Formula, Method, Length of the Te-N bond to the dissociating ligand before dissociation [Å], Total Wiberg-Mayer bond index to the leaving ligand, Relaxed force constant (1/compliance constant) of the scissile bond [N/m], "Q_Bader(L), L = leaving ligand, reactant geometry [e]", D_e (frozen fragment geometries) [kJ/mol]
gas-phase reaction TeCl(NEtMe) → TeCl + NEtMe, PBE0-D3(BJ), 1.961, 1.03, 326, -0.36, 238